Cr2 Ni5 Rh1 [I4/mmm, #139]
functional: r²SCAN
remark: doubtful: the run may have ended in a false, metastable or unconverged electronic or spin state
density of states N(E) averaged over approximately E_F ± 0.4 eV: 1.157 states/eV per atom
degree of spin polarisation around E_F: 27.56 %
largest atomic spin magnetic moment: 2.675 μ_B

Co1 Fe1 Ni3 [P3m1, #156]
functional: r²SCAN
density of states N(E) averaged over approximately E_F ± 0.4 eV: 0.929 states/eV per atom
degree of spin polarisation around E_F: -71.03 %
largest atomic spin magnetic moment: 2.772 μ_B

VCo3 [Pm-3m], Ga substituting for Co, 1 in 24
functional: r²SCAN+rVV10
density of states N(E) averaged over approximately E_F ± 0.4 eV: 0.768 states/eV per atom

Sc4Pd2NiZn [R-3m]
functional: HSE06
density of states N(E) averaged over approximately E_F ± 0.2 eV: 0.583 states/eV per atom

Ag1 Al1 Se4 Zn2 [I4̄2m, #121], gallium incorporated on the aluminum sublattice, 1 in 5
functional: r²SCAN
ΔE_sub: 0.79 eV

Cd1 Mg1 S1 Se1(112̄0) surface [P3m1, #156], 4.2 Å film
functional: PBEsol
E_surf: 0.38 J m⁻²

Ag2 Al1 Y1 [Fm3̄m, #225], zinc incorporated on the silver sublattice, 1 in 32
functional: PBEsol
remark: doubtful: the k-mesh, or the interpolation on it, may be too coarse
density of states N(E) averaged over approximately E_F ± 0.4 eV: 0.443 states/eV per atom

AlB2-type TiB2 [P6/mmm], Al substituting for Ti, 1 in 8
functional: HSEsol
density of states N(E) averaged over approximately E_F ± 0.4 eV: 0.099 states/eV per atom

Al2 As3 Ga1 In3 Sb3 [P31m, #157]
functional: PBEsol
bulk modulus: 54 GPa

MgAgZn2 [I-4m2]
functional: r²SCAN
computed band gap: 0.00 eV

Ca2 O4 V1 [Pbam, #55]
functional: r²SCAN+D3(BJ)-ATM
magnetic moment: 0.14 μB per atom

Cu2 Pt7 [P3̄1m, #162], iron incorporated on the copper sublattice, 1 in 6
functional: r²SCAN
ΔE_sub: -0.68 eV

As2 Ga2 In5 P5 [Imm2, #44], antimony incorporated on the arsenic sublattice (next to 4 In), 1 in 4
functional: HSE06
ΔE_sub: 0.66 eV

Co1 Ni3 Zr4 [Pmm2, #25], tungsten incorporated on the zirconium sublattice (next to 4 Co and 3 Ni), 1 in 16
functional: PBEsol
ΔE_sub: 1.20 eV

Ga1 Mg1 Sc1(110) surface [F4̄3m, #216], 6.8 Å film
functional: PBEsol
workfunction: 3.95 eV

D022 TaAl3 [I4/mmm], In substituting for Ta, 1 in 9
functional: HSE06
density of states N(E) averaged over approximately E_F ± 0.4 eV: 0.198 states/eV per atom